When YTlSeTe (P-6m2) is calculated with BEEF-vdW, the m$_{h}$* (harmonic average over directions) is 0.285 m0, the polycrystalline shear modulus in the Voigt-Reuss-Hill approximation is 18.46 GPa, the polycrystalline Young's modulus (Hill) is 46.53 GPa, the C$_{11}$ is 57.48 GPa and the C$_{12}$ is 19.61 GPa.
When C$_{2}$H$_{9}$N$_{5}$S$_{7}$ (P-1) is calculated with HSE06+D3(BJ) (remark: doubtful), the m$_{h}$* (harmonic average over directions) is 2.632 m0.
When barium hafnium titanium oxide (Ba$_{3}$HfTi$_{2}$O$_{9}$) (Amm2) (biaxially strained by -0.75% in the (010) plane) is calculated with r²SCAN (remark: doubtful), the m$_{h}$* (harmonic average over directions) is 1.338 m0.
When PbGeSi$_{4}$N$_{8}$ (Pm) is calculated with GGA-PBEsol (remark: doubtful), the m$_{h}$* (harmonic average over directions) is 1.702 m0.
When CaIn2Te4 (I422) (-1.5% biaxial strain in the (001) plane) is calculated with GGA-PBEsol, the m$_{h}$* (harmonic average over directions) is 0.400 m0, the energy difference ΔE with respect to the unstrained lattice is 3.069 meV per atom and the ⟨σ$_{∥}$⟩ (tension positive) is -0.919 GPa.
We ran r²SCAN on yttrium scandium indium nitride (Y$_{2}$ScInN$_{4}$) (Pmmm) and found that its m$_{h}$* (harmonic average over directions) is 0.437 m0.
We ran BEEF-vdW on InGa3BP5 (R3m) (remark: doubtful: the gap is so narrow that the bands may be inverted) and found that its m$_{h}$* (harmonic average over directions) is 0.261 m0.
We ran GGA-PBEsol on CsTaAs$_{2}$O$_{8}$ (C2/m) (biaxially strained by -1% in the (010) plane) (remark: doubtful) and found that its m$_{h}$* (harmonic average over directions) is 4.462 m0.